Computed values

crystal  symmetry  system  method  remark  result  experiment
rhombohedral Be1 S2 Se2 Zn3(11-20) slab  #160  7.6 Å film  r²SCAN+D3(BJ)-ATM  -  conduction band minimum below the vacuum level 3.2 eV  -
L21 TiNi2Sn  -  -  HSE12s+SOC  -  D(E) averaged from about 0.2 eV below to about 0.2 eV above EF 0.381 states/eV per atom; average Fermi velocity 4.909 10⁵ m/s  -
monoclinic Ga1 In3 Se4  #8  atomically thin sheet, 2 layers  DFT-LDA  doubtful  ionisation energy 5.7 eV  -
hexagonal Br1 F2 Rb1  #194  -  r2SCAN meta-GGA  -  length of lattice vector a 4.588 angstrom; lattice parameter c 11.82 angstrom  -
orthorhombic Mo7 Nb4 Pb1 Ti4  #65  middle pair  vdW-DF3-opt1  doubtful: it includes the strain energy of another functional's geometry  pair interaction energy E_int (negative values indicate attraction) -0.013 eV  -
La2Pd6In  P-3m1  -  DFT (PBEsol)  -  elastic tensor component C44 21.75 GPa; Poisson's ratio νH in the Hill approximation 0.364; isotropic aggregate VP 3.954 km/s; polycrystalline transverse sound velocity 1.831 km/s; Debye temperature from elastic constants 228.1 K  -
trigonal La3 S2 Se1  #164  -  TM  -  D(E) averaged from about 0.4 eV below to about 0.4 eV above EF 0.568 states/eV per atom  -
trigonal Hf2 S2 Se4 Ti1  #156  neutral sulfur-on-selenium antisite (S(Se)) (site 1 of 4), 36-atom cell, from the pure elements  TPSS  doubtful: it includes the strain energy of another functional's geometry  formation energy -0.2 eV  -
β-Y2Si2O7  -  silver replacing silicon (Ag(Si)), 1 in 6  BLYP  -  net spin magnetic moment per cell 1 μ_B; maximum atom-resolved spin moment 0.251 μ_B  -
orthorhombic Se1 Si1  #36  atomically thin sheet, 2 layers  r²SCAN+D4  -  direction-averaged hole mass mh (harmonic mean) 1.018 m₀  -
orthorhombic Au3 Bi2 F18 Sb1  #71  -  DFT (PBEsol)  -  E_form -1.7 eV per atom  -
monoclinic Ge7 S2 Se1 Te4  #8  neutral sulfur vacancy (V(S)) (site 1 of 2), 42-atom cell  HSE06 hybrid DFT  -  calculated E_gap (HOMO-LUMO) 0.074 eV  -
monoclinic Ge1 Hf3 O8  #10  neutral germanium-on-hafnium antisite (Ge(Hf)) (site 2 of 2), 24-atom cell  HSE06 hybrid DFT  -  average nearest-neighbor outward relaxation at the defect site -0.129 angstrom; maximum atomic displacement in the host lattice 0.154 angstrom  -
monoclinic Al6 Ni1 Ti1  #5  -  DFT (PBEsol)  -  mean atomic volume 15 A^3/atom  -
HfSnGe2O8  Imm2  (010) surface, 9.9 Å film  r2SCAN meta-GGA  -  calculated band-gap energy 2.2 eV  -
monoclinic Ca2 Ga3 Ni2(100) slab  #12  13.4 Å film  DFT (PBEsol)  -  surface energy 1.1 J/m^2  -
triclinic As1 In7 P1 Sb5  #1  neutral antimony vacancy (V(Sb)) (site 3 of 5), 28-atom cell, from the pure elements  r2SCAN meta-GGA  -  formation energy 2.5 eV  -
monoclinic Bi2 Cl1 S2 Sc1 Se2  #8  -  DFT (PBEsol)  -  conduction-band effective mass 0.22 m₀  -
rhombohedral Cd7 Se6 Te1  #160  neutral cadmium vacancy (V(Cd)) (site 7 of 7), 42-atom cell  HSE06 hybrid DFT  -  calculated E_gap (HOMO-LUMO) 0.000 eV  -
trigonal Cd1 I6 Pb2  #162  -  rev-vdW-DF2  -  lowest optical-branch frequency at the BZ center (negative for an imaginary mode) 13.31 cm-1  -
Zn2STe  R3m  Sb substituting for S (site 1 of 2), 1 in 8  DFT (PBEsol)  -  calculated max. energy gap near EF 0.437 eV; calculated E_gap (HOMO-LUMO) 0.000 eV  undoped ZnS0.5Te0.5 (alloy): band gap 2.36 eV
Mn3Pt12Ga  P4/mmm  -  rMS-RPBEl  -  D(E) averaged from about 0.4 eV below to about 0.4 eV above EF 0.671 states/eV per atom; spin polarization ratio near the Fermi energy 22.24 %; maximum atom-resolved spin moment 3.913 μ_B  -
cubic Be3 Mn1 Se4  #215  -  HSE03  not the ground state  magnetization M 0.6 Bohr magnetons per atom  -
wurtzite-derived BeSiN2(010) slab  -  11.5 Å film  HSE06 hybrid DFT  -  calculated band-gap energy 4.8 eV  -
monoclinic Ag2 S6 Sc2 Sn1(010) slab  #12  16.7 Å film  r²SCAN+rVV10  -  calculated band-gap energy 0.9 eV  -
monoclinic C4 Hf1 Mo1 Nb2(010) slab  #12  7.9 Å film  DFT (PBEsol)  -  D(E) averaged from about 0.2 eV below to about 0.2 eV above EF 0.527 states/eV per atom  -
Te1 Zr3  -  (110) thin film, about 10 Å thick, with Se for the outermost Te  HSE06 hybrid DFT  -  calculated band-gap energy 0.0 eV  -
monoclinic As1 Cs1 Zn1  #12  phosphorus replacing arsenic (P(As)), 1 in 12  AM05  doubtful: it includes the strain energy of another functional's geometry  energy of substitution 0.1 eV  -
TiRu2IrCo4  C2/m  Fe substituting for Co (site 1 of 3), 1 in 16  MACE-MPA-0 (machine-learned potential)  -  energy of substitution 0.0 eV  -
orthorhombic Au2 Ta1  #65  -  HSE06 hybrid DFT  -  mean atomic volume 17 A^3/atom  -
trigonal Au2 La1 Mg1 Zn2(11-20) slab  #164  8.9 Å film  r2SCAN meta-GGA  -  nearest-neighbor distance averaged over all atoms 2.718 angstrom; film thickness t from the outermost nuclear positions 6.931 angstrom; minimum distance between any two atoms 2.545 angstrom  -
monoclinic Ag2 Al4 Cu3 Ti1(010) slab  #8  8.3 Å film  r2SCAN meta-GGA  -  surface energy 1.1 J/m^2  -